DFT results

Calculations on Ru3 W1 (space group Pmmn) with r²SCAN yield a dω/dP of the highest-frequency phonon of 1.5 cm-1/GPa, a −∂ln ν/∂ln V for the topmost phonon mode of 2.14, a lowest mode Grüneisen constant from 50 cm-1 upwards of 1.8 and a bulk modulus of 332 GPa.

With r²SCAN, we obtain for Cr1 O6 Pt1 Sn1 (space group P4₂nm) an rms thermal displacement of O atoms parallel to c at 298 K of 0.061 Å and an rms thermal displacement of O atoms normal to the c axis at 298 K of 0.076 Å.

Calculations on electrons in Mg2Ga2Se5 (space group P-3m1) with r2SCAN + SOC (remark: The undoped crystal's own electrons and holes change the coefficient by 10 μV/K or more up to 10¹⁸ per cm³ at 900 K, and the second set's often at heavier doping and lower temperature too. Those values hang on the gap, and on giving electrons and holes the same relaxation time. r2SCAN usually makes a gap too narrow. HSE06 gives these bands a gap of 1.24 eV) yield a (S²σ/τ)_max at T = 900 K subject to abs(S) ≥ 100 μV/K of 8.3 ×10¹⁰ W/(m K² s).

With r2SCAN+rVV10, we obtain for Br13 Cd3 Cs7 (space group I4/mcm) an average self-force constant of Cs of 24 N/m, an average self-force constant of Cd of 99 N/m and an average self-force constant of Br of 45 N/m.

Calculations on Ag1 Na1 O1 (space group I4/mmm) (at 300 K) with r²SCAN yield a frequency ω at which the normalized cumulative κL reaches 50% of 45 1/cm and a frequency ω at which the normalized cumulative κL reaches 90% of 222 1/cm.

With r2SCAN + SOC, we obtain for electrons in Ga2AlSb3 (space group I-4m2) (remark: The undoped crystal's own electrons and holes change the coefficient by 10 μV/K or more up to 10¹⁸ per cm³ at 900 K, and the second set's often at heavier doping and lower temperature too. Those values hang on the gap, and on giving electrons and holes the same relaxation time. r2SCAN usually makes a gap too narrow. HSE06 gives these bands a gap of 0.96 eV) a maximum S²σ/τ at 300 K of 18 ×10¹⁰ W/(m K² s), a maximum S²σ/τ at 600 K of 41 ×10¹⁰ W/(m K² s) and a maximum S²σ/τ at 900 K of 78 ×10¹⁰ W/(m K² s).

Calculations on Rh2(SeO3)3 (space group P63/m) (at 300 K) with r²SCAN yield a median heat-carrier MFP of 82 nm, a median vg of heat-carrying phonons of 2.4 km/s and a thermal-conductivity-weighted median phonon lifetime of 32 ps.

With r2SCAN+U and HSE06, we obtain for F2 Mn1 Ni1 O2 (space group P2/c) a centre of the most intense infrared absorption band of 563 1/cm, a band strength A of the most intense IR absorption of 1419 km/mol, a ΣI_IR of 3190 km/mol and an ωLO,max of 749 1/cm.

Calculations on AgAlSiSe4 (space group I-4) with r2SCAN+rVV10 and r2SCAN (remark: signs depend on the cell's orientation) yield a piezoelectric constant e14 of -0.16 C m⁻², a piezoelectric constant e15 of -0.12 C m⁻², a piezoelectric constant e31 of 0.04 C m⁻² and a piezoelectric constant e36 of -0.16 C m⁻².

With r²SCAN, we obtain for PdF₃ (palladium(II,IV) fluoride) (space group P321) (at 300 K) a lattice thermal conductivity κL in the a direction of 1.6 W/m-K, a lattice contribution to the b-axis thermal conductivity of 1.6 W/m-K and a κL along c of 2.8 W/m-K.

Calculations on conduction electrons in N2 S1 Th2 (space group P3̄m1) with HSE06 + SOC yield an absolute Seebeck coefficient S(T = 600 K) at doping level N = 1e+18 cm⁻³ of -540 μV K⁻¹, an absolute Seebeck coefficient S(T = 600 K) at doping level N = 1e+19 cm⁻³ of -345 μV K⁻¹, an absolute Seebeck coefficient S(T = 600 K) at doping level N = 1e+20 cm⁻³ of -175 μV K⁻¹ and an absolute Seebeck coefficient S(T = 600 K) at doping level N = 1e+21 cm⁻³ of -76 μV K⁻¹.

Calculations on As3 In5 Se3 (space group Pmm2) (at 300 K) with r2SCAN+rVV10 yield a third-order anharmonic force in classically sampled thermal configurations as a percent of the harmonic force of 19, a 100 × τ_4ph⁻¹/τ_total⁻¹ for heat-carrying modes of 35 and a 100 × κC/(κP + κC) of 3.

Calculations on KMnCl₃ (potassium manganese chloride) (space group P4/mbm) with r2SCAN+U yield an enthalpy of formation of -1.90 eV atom⁻¹. Experiment gives KMnCl3 (phase not stated) a formation enthalpy of -223.4 kcal/mol (298 K, solution calorimetry).

Calculations on Bi3 Sb1 Te6 (space group R3̄m) (at 300 K) with r2SCAN+rVV10 yield a median heat-carrier MFP of 32 nm, a median vg of heat-carrying phonons of 1.3 km/s and a thermal-conductivity-weighted median phonon lifetime of 23 ps.

With r²SCAN, we obtain for CaAl₁₂O₁₉ (CA6) (space group P6₃mc) a constant-volume specific heat capacity at 298 K of 0.770 J/(g K).

With r²SCAN, we obtain for Ac1 Cs1 Mo2 O8 (space group P3̄m1) an average self-force constant of Cs of 24 N/m, an average self-force constant of Ac of 179 N/m, an average self-force constant of Mo of 992 N/m and an average self-force constant of O of 244 N/m.